DFT results

W6Ag, slab model of the (110) surface, ≈8-Å-thick layer, film plane {521} in the underlying cubic frame
functional: vdW-DF2
computed band-gap energy: 0.00 eV

Sc2GaSn3 [I41/amd]
functional: hybrid DFT (HSE06)
computed band-gap energy: 0.00 eV

Cd2ZnTe3 [Cc]
functional: r2SCAN+D3(BJ)-ATM
computed band-gap energy: 1.29 eV

BaSb2Ga2O7 [R32]
functional: DFT-PBEsol
computed band-gap energy: 3.15 eV